Calculated properties

compound & space group & measured & method & remark & calculated E_gap [eV] \\
\hline
GaF3 & R-3c & band gap 9.8 eV & an optimally tuned hybrid with spin-orbit coupling & - & 10.93 \\
Li4Ta3Mo4Re3N16 & Amm2 & - & PBEsol & - & 0.38 \\
Y3SbO6 & C2/c & - & HSE06 & - & 3.48 \\
TiGe2O6 & P312 & - & HSE06 & - & 3.84 \\
Ca3MgTe4O16 & P2 & - & DD-RSH-CAM with spin-orbit coupling & - & 6.14 \\
In12Ga4BiP15 & P-4m2 & - & G0W0 with spin-orbit coupling & - & 1.06 \\
(NH4)3LiSn4F12 & P1 & - & HSEsol & - & 4.92 \\
K2Pb2(SO4)3 & I2_13 & - & HSE06 & - & 5.93 \\
PrCuS2 & P21/c & - & r2SCAN & 4f levels left out & 1.37 \\
MgIn2Te4 & I-4 & - & HSE06 & - & 2.03 \\
Pd2Pt4Te11 & P-3m1 & - & r2SCAN+rVV10 & - & 0.00 \\
LiAlAs4 & F222 & - & HSE06 & - & 1.67 \\